Task: estimate the rev-vdW-DF2 result for the reaction Ru(dmpd)2* → Ru(CH3C(CH)CHC(CH2)CH3)(dmpd)* + H* on Ru(0001) precovered with 1.3 dmpd per nm² (1.59 nm² cell, dmpd: 2,4-dimethylpentadienyl) (remark: this method missed its lab check on clean surfaces' barriers; any barrier to entering the layer is left out).
Answer: E$_{TS}$ − E(gas-phase reactant) -0.69 eV

Task: estimate the RPBE//rev-vdW-DF2 result for HCOOH* dissociation into COOH* + H* on the Rh(111) surface at an acac coverage of 1.3 nm⁻² (1.57 nm² cell, acac: acetylacetonate) (remark: any barrier to entering the layer is left out).
Answer: E$_{TS}$ − E(gas-phase reactant) 0.74 eV